Computed values

Compound & Space group & System & Functional & Remark & Result \\
\hline
alpha-aluminium oxide & - & beryllium-on-aluminum substitution (BeAl), total spin moment of 1 μB in the 0 charge state and 0 μB in the -1 charge state & r²SCAN & such values missed their lab check & ħΩ (charge 0, 0/-1 configuration coordinate) 48 meV; structural relaxation energy of the q = -1 state from the atomic positions of the q = 0 state 1.15 eV; Huang–Rhys factor for lattice relaxation after the charge-state change 0 → -1, evaluated in charge state -1 16; ħΩ (charge -1, 0/-1 configuration coordinate) 63 meV; FWHM at 0 K of the luminescence from electron capture by a centre of charge 0 0.76 eV \\
InGaZnO4 (IGZO) & P2/m & lithium-on-zinc substitution paired with an aluminum-on-gallium substitution (LiZn–AlGa), cation-ordered structure, total magnetic moment 1 μB for q = 0 and 0 μB for q = -1 & HSE & the pair isn't bound at some charges; such values missed their lab check & ħΩ (charge 0, 0/-1 configuration coordinate) 32 meV; structural relaxation energy of the q = -1 state from the atomic positions of the q = 0 state 1.19 eV; Huang–Rhys factor for lattice relaxation after the charge-state change 0 → -1, evaluated in charge state -1 28; ħΩ (charge -1, 0/-1 configuration coordinate) 39 meV; FWHM at 0 K of the luminescence from electron capture by a centre of charge 0 0.55 eV \\
hafnon (hafnium orthosilicate) & - & titanium-on-hafnium substitution (TiHf), total spin moment of 1 μB in the +1 charge state and 0 μB in the 0 charge state & HSE & such values missed their lab check & ħΩ (charge +1, +1/0 configuration coordinate) 30 meV; structural relaxation energy of the q = 0 state from the atomic positions of the q = +1 state 1.56 eV; Huang–Rhys factor for lattice relaxation after the charge-state change +1 → 0, evaluated in charge state 0 40; ħΩ (charge 0, +1/0 configuration coordinate) 34 meV; FWHM at 0 K of the luminescence from electron capture by a centre of charge +1 0.62 eV \\
cubic zinc telluride & - & vacancy on the tellurium sublattice (VTe), total spin moment of 1 μB in the +1 charge state and 0 μB in the 0 charge state & HSE & one charge is never the lowest (negative U); one vibration describes it poorly; such values missed their lab check & ħΩ (charge +1, +1/0 configuration coordinate) 7 meV; Huang–Rhys factor for lattice relaxation after the charge-state change +1 → 0, evaluated in charge state 0 70; ħΩ (charge 0, +1/0 configuration coordinate) 19 meV; FWHM at 0 K of the luminescence from electron capture by a centre of charge +1 0.13 eV \\
wurtzite ZnO & P63mc & N on O's site next to a vacancy of Zn, net spin 1 μB at charge +2 and 2 μB at charge +1 & HSE & one charge is never the lowest (negative U); the same atoms are lower as another defect; it has rearranged away from the named sites; one vibration describes it poorly; such values missed their lab check & ħΩ (charge +2, +2/+1 configuration coordinate) 61 meV; ħΩ (charge +1, +2/+1 configuration coordinate) 26 meV \\
diamond-cubic Ge & Fd-3m & As on Ge's site next to Bi on Ge's site, net spin 1 μB at charge +1 and 0 μB at charge 0 & HSE & one charge is never the lowest (negative U); it has rearranged away from the named sites; one vibration describes it poorly; such values missed their lab check & ħΩ (charge +1, +1/0 configuration coordinate) 10 meV; ħΩ (charge 0, +1/0 configuration coordinate) 13 meV \\
zinc-blende GaAs & F-43m & As on Ga's site next to a vacancy of Ga, net spin 1 μB at charge 0 and 0 μB at charge -1 & HSE & such values missed their lab check & ħΩ (charge 0, 0/-1 configuration coordinate) 11 meV; structural relaxation energy of the q = -1 state from the atomic positions of the q = 0 state 0.22 eV; Huang–Rhys factor for lattice relaxation after the charge-state change 0 → -1, evaluated in charge state -1 16; ħΩ (charge -1, 0/-1 configuration coordinate) 14 meV; FWHM at 0 K of the luminescence from electron capture by a centre of charge 0 0.15 eV \\